HSE06 run on ZnZrMg (P4/nmm, tetragonal) finished: V/N = 19.8 Å^3/atom
rev-vdW-DF2 run on Sn2HfS4Se2 (C2/m, monoclinic) finished: V/N = 23.9 Å^3/atom